- TiTaWCu (space group #216): r2SCAN meta-GGA theoretical density 12.70 g/cm³, mean nearest-neighbour distance 2.725 angstrom, unit-cell edge length a 6.292 angstrom, average of the 8 shortest interatomic distances from the Cu site 2.725 angstrom